* Al4SeS3 [P3m1], neutral S vacancy (site 1 of 3), 32-atom cell, from the pure elements: PBE+D3(BJ) formation energy 3.85 eV
* calcite-type gallium borate, neutral antisite boron on the gallium sublattice (B_Ga), 40-atom cell, chemical potentials of the pure elements: DFT (r2SCAN) formation energy 1.82 eV
* WSiC2 [P63mc, no. 186], neutral interstitial silicon (Si_i), 32-atom cell, chemical potentials of the pure elements: DFT-PBE (remark: doubtful: it includes the strain energy of another functional's geometry) formation energy 1.69 eV
* cesium nickel selenide (Cs2Ni3Se4) [Fmmm, no. 69], neutral antisite nickel on the selenium sublattice (Ni_Se), 36-atom cell, chemical potentials of the pure elements: DFT-PBE formation energy 3.30 eV